Computed values

We ran PBEsol ΔSCF on r2SCAN+rVV10 geometries on a C atom (bonded to H and 2 C; one of 4 alike) of intact adsorbed benzotriazole on clean (010)-oriented NiSi surface (Pnma convention, b shorter than a and c) (adsorption density 0.89 nm⁻²) (remark: not checked against measurements; the thin slab distorts; the surface is metastable, as it has a lower form) and found that its core-level C 1s binding-energy shift (relative to C bonded to H and 2 C in gaseous benzotriazole, a mean over 4 such atoms, after adding the adsorbate-free surface's work function) is -1.41 eV.
We ran r2SCAN ΔSCF on r2SCAN+rVV10 geometries on a C atom (in C6H17N3Zr; bonded to 3 H and N; one of 5 alike) of the adsorbed product of the step O-Zr(NMe2)3* + H → O-Zr(NMe2)2(NMeCH2)* + H2 (earlier: Zr(NMe2)4 binds at O-H and loses NMe2 as HNMe2) on α-cristobalite SiO2(101) with 4.9 single silanols per nm² (coverage 0.61 per nm²) (remark: not checked against measurements; the product may have lower forms) and found that its ΔE<sub>B</sub> C 1s relative to Zr(NMe2)4 in the gas phase, C with 3 H and N neighbours, averaged over 8 atoms is -0.14 eV, its initial-state part of the C 1s shift (relative to C bonded to 3 H and N in gaseous Zr(NMe2)4, a mean over 8 such atoms) is 0.54 eV and its core-hole screening (final-state) term of the C 1s binding energy shift w.r.t. C with 3 H and one N neighbors in gas-phase TDMAZ, a mean over 8 such atoms is -0.68 eV.
We ran r2SCAN ΔSCF on HSE06 geometries on a C atom (bonded to 1 N at 1.47 Å and 3 Si at 1.87 to 1.90 Å; bonded to the added N; 0.7 Å into the 4H-SiC from the interface at the C face (000-1) of 4H-SiC) at a C dangling bond (backed by three Si) with added NH2 (charge 0; 0.6 Å into the amorphous SiO2 from the interface at the C face (000-1) of 4H-SiC) in a stack of SiO<sub>2</sub> on the basal planes of 4H-SiC (remark: atoms' shifts narrowly missed their lab check; one small model of the interface) and found that its ΔBE (C 1s, same atom, with defect minus without) is 0.67 eV.
We ran PBEsol ΔSCF on r2SCAN+rVV10 geometries on a C atom (bonded to O and Ru) of intact adsorbed tricarbonyl(1,3-cyclohexadiene)ruthenium on pristine copper (111) substrate (adsorption density 1.14 nm⁻²) (remark: not checked against measurements; partly dissociated, with a bond stretched by over 18%; at best metastable, as a reacted form is lower) and found that its core-level C 1s binding-energy shift (relative to C bonded to O and Ru in gaseous Ru(chd)(CO)3, after adding the adsorbate-free surface's work function) is -1.70 eV.
We ran HSE06 ΔSCF on r2SCAN+rVV10 geometries on a C atom (in C2H5; bonded to 2 H and C, and to Zr of the surface; C-C 1.53 Å, C-surface Zr 2.39 Å) of the adsorbed product of the step ZnEt* → Zn* + Et* (earlier: ZnEt2 dissociates at its bond to Et) on bare monoclinic ZrO2(-111) (coverage 0.75 per nm²) (remark: not checked against measurements; the product may have lower forms) and found that its core-level C 1s binding-energy shift relative to C bonded to 3 H and C in gaseous ZnEt2 is -2.20 eV.
When a C atom (bonded to 3 H, N and Hf) of intact adsorbed Hf(NEtMe)4 on hydroxylated m-HfO<sub>2</sub>(-111) slab with 2.3 singly coordinated and 2.3 bridge-bonded OH groups per nm² of surface (adsorption density 0.76 nm⁻²) is calculated with r2SCAN ΔSCF on r2SCAN+rVV10 geometries (remark: not checked against measurements), the C 1s core-level shift (CLS) vs. C bonded to 3 H and N in gas-phase TEMAH, averaged over 4 such atoms is -0.80 eV, the initial-state C 1s binding energy shift vs. C bonded to 3 H and N in gas-phase Hf(NEtMe)4, mean of 4 such atoms is 0.45 eV and the ΔE<sub>FS</sub> for C 1s relative to C bonded to 3 H and N in gaseous Hf(NEtMe)4, mean of 4 such atoms is -1.25 eV.
When a C atom (in C4H12N2Sb; bonded to 3 H and N; one of 4 alike) of the adsorbed product of the step O-H* + Sb(NMe2)3 → O-Sb(NMe2)2* + HNMe2 on hydroxylated α-Al<sub>2</sub>O<sub>3</sub>(0001) termination with 15.3 μ-OH/nm² (adsorption density 0.73 nm⁻²) is calculated with HSE06 ΔSCF on r2SCAN+rVV10 geometries (remark: not checked against measurements; the product may have lower forms; less sure, as electrons probably drifted into a level that the hole pulls down), the core-level C 1s binding-energy shift (relative to C bonded to 3 H and N in gaseous Sb(NMe2)3) is -0.79 eV.
We ran HSE06 ΔSCF on r2SCAN+rVV10 geometries on a C atom (bonded to 2 O, and to N of the surface) of intact adsorbed CO2 on clean GaN(10-10) (adsorption density 1.01 nm⁻²) (remark: not checked against measurements; less sure, as electrons probably drifted into a level that the hole pulls down) and found that its ΔE<sub>B</sub>(C 1s) relative to C bound to 2 O in CO<sub>2</sub>(g) is -3.93 eV.
We ran r2SCAN ΔSCF on r2SCAN+rVV10 geometries on a C atom (in a molecule with no bond to the surface; bonded to 2 H, N and C; one of 4 alike) of intact adsorbed Hf(NEtMe)4 on (0001) face of beta-Si<sub>3</sub>N<sub>4</sub> bearing 6.0 NH<sub>2</sub> and 6.0 NH species per square nanometre (adsorption density 0.67 nm⁻²) (remark: not checked against measurements) and found that its C 1s XPS peak shift in binding energy, referenced to C with bonds to 2 H, N and C in Hf(NEtMe)4 vapour is -0.53 eV, its initial-state contribution to the C 1s core-level shift relative to C bonded to 2 H, N and C in gaseous Hf(NEtMe)4 is 0.11 eV and its core-hole screening contribution to the C 1s BE shift, referenced to C bonded to 2 H, N and C in gaseous tetrakis(ethylmethylamino)hafnium is -0.64 eV.
We ran RPBE ΔSCF on r2SCAN+rVV10 geometries on a C atom (in C16H41HfN4, which has no bond to the surface; bonded to 3 H and C; one of 8 alike) of reacted Hf(NEt2)4 (turned into C16H41HfN4 (with H from the slab, with no bond to the surface)) on Ru(0001)-(1×1)-H with H in all fcc hollows (adsorption density 0.63 nm⁻²) (remark: not checked against measurements; other products may be lower; the hole is probably overscreened in this small cell) and found that its core-level C 1s binding-energy shift (relative to C bonded to 3 H and C in gaseous Hf(NEt2)4, after adding the adsorbate-free surface's work function) is 0.22 eV.
We ran r2SCAN ΔSCF on r2SCAN+rVV10 geometries on a C atom (bonded to 3 H and N; C-N 1.46 Å; one of 3 alike) of intact adsorbed Al(NMe2)3 on (111) surface of iridium with 25% of its fcc hollows occupied by oxygen in a 2×2 superstructure (adsorption density 0.98 nm⁻²) (remark: not checked against measurements) and found that its core-level C 1s binding-energy shift (relative to C bonded to 3 H and N in gaseous Al(NMe2)3, after adding the adsorbate-free surface's work function) is 0.00 eV, its initial-state part of the C 1s shift (relative to C bonded to 3 H and N in gaseous Al(NMe2)3, after adding the adsorbate-free surface's work function) is 1.85 eV and its final-state (screening) part of the C 1s shift (relative to C bonded to 3 H and N in gaseous Al(NMe2)3, after adding the adsorbate-free surface's work function) is -1.85 eV.
We ran HSE06 ΔSCF on r2SCAN+rVV10 geometries on a C atom (in C2H6N; bonded to 3 H and N; C-N 1.45 Å) of reacted ZrCp(NMe2)3 (split into C9H17N2Zr (on Al and N) and C2H6N (on Al)) on bare AlN(10-10) (coverage 0.59 per nm²) (remark: not checked against measurements; other products may be lower) and found that its C 1s binding energy shift with respect to C bound to 3 H and one N in gas-phase CpZr(NMe2)3 is -0.84 eV.